[r²SCAN+rVV10] clean Si(001)-2×1, with its top layer of Ge, reaction Bi (adatom) + Ge (top layer) → Bi (top layer) + Ge (adatom) (incorporation of an adatom), computational cell spanning 2.36 nm^2: mean length of the Bi atom's bonds to the host (as an adatom) = 2.74 Å, mean length of the Bi atom's bonds to the host (in the top layer) = 2.72 Å
[r²SCAN+rVV10] H-terminated Si(110), neutral Bi atom on Si's site, 1.25 nm² simulation cell: average bismuth–host bond length in the first atomic layer of the surface = 2.85 angstrom, average Bi–host bond length for Bi in the second atomic layer = 2.68 angstrom, d_mean of the Bi–host bonds, Bi in the 3rd atomic layer = 2.65 angstrom, mean length of the Bi atom's bonds to the host (in the fourth atomic layer) = 2.65 Å, d_avg of the Bi–host bonds with Bi in atomic layer 6 = 2.64 angstrom, mean length of the Bi atom's bonds to the host (in the top atomic layer, without that site's H) = 2.67 Å